Formula  System  Theory  Remark  Isotropic ²⁹Si hyperfine parameter A_iso [MHz]  Anisotropic ²⁹Si hyperfine constant b (A∥ = a + 2b) [MHz]
elemental silicon (Si)  substitutional boron impurity paired with manganese at an interstitial site (B_Si–Mn_i), charge 0, spin 2, about Cs symmetry, nucleus: Si with 4 Si at 2.35 to 2.46 Å and 1 Mn at 2.46 Å, 2.46 Å from the atom with the most spin, mean of 2 alike  DD-PBE0 on HSE06 geometries  the isotropic part lacks core polarization  4.50  1.54